Calculated properties

r2SCAN predicts that HoPd5Ge (space group P4/mmm) has a formation energy per atom of -0.79 eV per atom. DD-r2SCANH with spin-orbit coupling predicts that Ba(SeH)2 (space group P-1) has a calculated band gap of 5.10 eV. In the lab, BN (P63/mmc) shows a formation enthalpy of -254.4 kJ/mol, or -1.318 eV/atom (hexagonal, 298 K). r2SCAN+D4 gives h-boron nitride a formation energy per atom of -1.40 eV per atom. r2SCAN+rVV10 gives ThO(CO3) (space group Pmm2) an average volume per atom of 15.7 Å³ per atom. r2SCAN, for the best-conducting or the mean polarisation predicts that Ca2MgCd2 (space group P4/mbm) has an energy of the lowest-lying plasmon mode for the most conducting or the mean polarization of 8.62 eV. When InS (orthorhombic, Pnnm) is measured, the band gap is 1.9 eV. HSE06 predicts that InS (indium(II) sulfide) (space group C2/m) has a calculated band gap of 1.51 eV. r2SCAN gives CaMgHg2 (space group Fm-3m) a flat-surface absorptance averaged over the solar spectrum of 17 %, a negative of the ratio of the real to the imaginary part of the permittivity at 555 nm of 2.94, a spectral reflectance at 555 nm of 87 %, a luminous transmittance in daylight (10 nm film) of 46 % and a polarised reflectance contrast ΔR at 555 nm of 0 points. HSE06 gives Al2BP3O12 (space group C2) a calculated minimum direct band gap of 8.10 eV.